Calculations on the reaction In-O + H2O → In-OH + H-O of one molecule with one In-O bond in amorphous InGaZnO4 (at one 2.27 Å bond picked as typical, with the attacked In bonded to 6 O, and the leaving O to 2 Ga, 1 Zn and 1 In at angles of 95°, 96° and 96° to the bond) with transition-state theory on r2SCAN+rVV10 (remark: not checked against measurements; a learned potential made the glass; other bonds change too; may be several orders of magnitude too high; the search is unsure in glasses with a metal; the attacked bond doesn't fully break; a higher saddle may lie on the way; no tunnelling or back reaction) yield a log10 of the rate per bond in s⁻¹ (in equilibrium with the gas at 1 bar, 25 °C) of -14.6. Calculations on an O vacancy near the a-HfO2/monolayer-WS2 interface (2.1 Å into the amorphous HfO2 from interface 1, at a site bonded to 3 Hf, Fermi level at the VBM of monolayer WS2, against O2 molecules) with r2SCAN+rVV10 (remark: one site in one model; a lower structure may be missing; not checked against measurements) yield a formation energy (charge +2) of 1.34 eV. Calculations on the band of the bend of CH bonded to two C and Hf (mixed with the C-C stretch of CH bonded to two C and Hf; the highest in wavenumber of 5 such; 2 modes per cell) at the reacting site before the step O-Hf(C5H5)(NMe2)2* → O-HfH(C5H5)(NMe2)* + MeN=CH2 (earlier: HfCp(NMe2)3 binds at O-H and loses NMe2 as HNMe2) on (101)-oriented alpha-cristobalite SiO2 with 4.9 Q3 Si-OH surface sites per nm² (1.6 nm² cell) with DFT-PBEsol (remark: such values missed their lab check in r2SCAN+rVV10) yield a harmonic wavenumber (intensity-weighted mean) of 1428 cm-1. With DFT-HSE06, we obtain for substitutional beryllium (Be_Si) in Si (silicon) (net spin 0 μB at charge 0 and 1 μB at charge -1) (remark: the spin is unsure; depends on the cell's size) a mass-weighted displacement ΔQ between the charge states (0/-1) of 1.12 amu^½ Å and a largest displacement of an atom between the charge states (0/-1) of 0.09 Å. Calculations on a surface Al atom (bonded to 6 Ru and 4 Al, and to Cl and Nb of the adsorbate; level with the adsorbate-free surface's top heavy atom) beside reacted NbCl5 (split into Cl3Nb (on Al and Ru) and 2 × Cl (on Al and Ru)) on RuAl(110) (clean surface) (coverage 1.00 per nm²) with r2SCAN ΔSCF on r2SCAN+rVV10 geometries (remark: its lab check passed, but had no case like this; other products may be lower) yield a core-level Al 2p3/2 binding-energy shift (relative to the substrate's own line) of 0.83 eV, an initial-state part of the Al 2p3/2 shift (relative to the substrate's own line) of 0.89 eV and a final-state (screening) part of the Al 2p3/2 shift (relative to the substrate's own line) of -0.06 eV. With B3LYP-D4/C-PCM, we obtain for the intermediate in the aqueous cleavage of the Si-Ge bond of Si(OSiH3)2(GeH3)-GeH3 (a cluster model of SiGe under its native oxide) by water (3 further explicit waters, in pure water, direct path with no adduct; at this point: with the bond broken and a new group on the center) a Si-Ge distance (bond to the leaving group) of 4.414 Å. Calculations on the (111) ISF in cubic InAs (indium(III) arsenide) [F-43m] (under 2% compressive biaxial strain in the plane, repeated every 50 Å) with TASK on r2SCAN geometries (remark: not checked against measurements; a shift away from the gap comes only from the repetition) yield a theoretical band gap narrowing of -0.004 eV, a valence band edge relative to the perfect crystal's of 0.006 eV and a conduction band edge relative to the perfect crystal's of 0.011 eV. With PBEsol ΔSCF on r2SCAN+rVV10 geometries, we obtain for a surface Ru atom (bonded to 9 Ru, and to Cl of the adsorbate; level with the adsorbate-free surface's top heavy atom; one of 3 alike) beside reacted ClF3 (split into Cl (on Ru) and 3 × F (on Ru)) on uncovered (0001) face of ruthenium (coverage 0.99 per nm²) (remark: its lab check passed, but had no case like this; other products may be lower) a core-level Ru 3d5/2 binding energy (from the Fermi level, calibrated to one measured line) of 279.78 eV and a core-level Ru 3d5/2 binding-energy shift (relative to the substrate's own line) of -0.22 eV. Calculations on the gas-phase reaction IrCp(cod) + NH3 → Ir(NH2)(cod) + CpH (cod: 1,5-cyclooctadiene) with ωB97M-V (remark: not checked against measurements; the saddle lies below the separated products; the barrier from the reactants' complex may be much higher) yield an activation enthalpy at 298 K (one step, from separated reactants) of 150.4 kJ/mol, a Gibbs energy of activation at 298 K and 1 bar (one step, from separated reactants) of 200 kJ/mol, a Gibbs energy of activation at 500 K and 1 bar (one step, from separated reactants) of 233 kJ/mol, a Gibbs energy of activation at 700 K and 1 bar (one step, from separated reactants) of 267 kJ/mol and an activation entropy at 298 K and 1 bar (one step, from separated reactants) of -166 J/(mol K). Calculations on a Cl atom (in Cl2In; bonded to In) of reacted InCl3 (split into Cl2In (on Co and Si) and Cl (on Co and Si)) on CoSi2(111) (bare, Si-Co-Si termination) (coverage 0.91 per nm²) with r2SCAN ΔSCF on r2SCAN+rVV10 geometries (remark: its lab check passed, but had no case like this; other products may be lower; a charge-transfer final state, so the main line may lie higher) yield a core-level Cl 2p3/2 binding energy (from the Fermi level, calibrated to one measured line) of 198.33 eV. Calculations on Cp adsorbed on Al/Ni-terminated NiAl(110) precovered with 12.2 Al per nm² (1.64 nm² cell) with RPBE//rev-vdW-DF2 (remark: the same calculation in rev-vdW-DF2 missed its lab check on clean surfaces; the clean surface's cell may differ in width) yield a change in adsorption energy from the clean surface (positive if weaker) of -0.46 eV. Calculations on the gas-phase dissociation BH2Et → BHEt + H with ωB97M-V//ωB97X-D3(BJ) (remark: not checked against measurements) yield a bond dissociation energy at 0 K of 4.47 eV.